DFT results

Crystal & Symmetry & Theory & Electron effective mass [electron masses] \\
\hline
Si$_2$BP & R3m, No. 160 & HSE06 with spin-orbit coupling where it matters, over all directions & 0.29 \\